At the r²SCAN level, KAl2O2(PO4) (C2/c, monoclinic) shows an abs(CQ) for Al of 4.91 MHz, a highest nuclear quadrupole resonance frequency of aluminum of 1.35 MHz, an EFG tensor eigenvalue Vzz for P of 0.37 ×10²¹ V/m² and a quadrupole asymmetry parameter for phosphorus of 0.04.